DFT results

crystal, space group, system, method, lattice strain Δd/d0 of the (0001) planes [%]
rhombohedral BiV3Sb, R-3m, under biaxial strain of +1% in the (0001) plane, r2SCAN, -0.744